Simulation summary

Within GGA-PBEsol, P₂Ru₂Sr (I4/mmm) is found to have an isochoric thermal pressure coefficient γV at 300 K calculated with PBEsol of 2.22 MPa/K.
CeGePd (Pnma) was studied in r²SCAN, where its maximum local magnetic moment equals 0.84 μ_B, its net magnetization equals 0.00 T, its unsigned degree of spin polarisation at EF equals 0.0 % and its lowest energy among non-FM spin configurations, referenced to FM equals -10 meV per magnetic atom.
Li2AgAl5 (P4/mmm) was studied in r²SCAN, where its e-ph-limited resistivity at 300 K, minimised over current direction equals 5.15 μΩ cm, its ratio of the resistivity along the least conductive direction to that along the most conductive equals 3.82, its Ziman resistivity ρe-ph at T = 77 K (r²SCAN) equals 0.72 μΩ cm, its temperature coefficient of the phonon-limited resistivity at 300 K in r2SCAN equals 0.395 % per K, its Drude relaxation time at 300 K (r2SCAN) equals 13.2 fs and its unscreened plasma frequency ωp from the r²SCAN functional equals 7.38 eV.
CaCl₃Li (R3c) was studied in r²SCAN, where its E_f equals -2.46 eV per atom.
AgGeInSe₄ (I4̄) was studied in r2SCAN+rVV10, where its E_f equals -0.41 eV per atom.
When BN (phase not stated) is measured, the formation enthalpy is -254.4 kJ/mol (298 K). BN (P-6m2) was studied in optB86b-vdW, where its E_f equals -1.35 eV per atom.
Within r2SCAN+rVV10, AgCaCl₃ (R3c) is found to have an E_f of -1.93 eV per atom.
Ag₂BaPb (Pmmn) was studied in r²SCAN, where its density ρ equals 8.04 g cm⁻³, its cohesive energy of the solid equals 2.99 eV per atom and its density of states at the Fermi level equals 0.212 per eV per atom.
Hg2Zn2(SO4)3 (C2/c) was studied in r²SCAN, where its computed smallest direct gap equals 3.56 eV.
Cd₂LiPd (Fm3̄m) was studied in r²SCAN, where its density ρ equals 8.24 g cm⁻³, its decomposition energy ΔEd (compound minus competing phases) equals -36 meV/atom, its cohesive energy of the solid equals 2.37 eV per atom and its density of states at the Fermi level equals 0.32 per eV per atom.
RbBr3 (Pnnm) was studied in HSE, where its computed bandgap equals 3.37 eV.
Within r2SCAN, from the optical spectrum, Ca₂In₅Si (P4/mmm) is found to have a ħω_p (Drude) of 7.11 eV.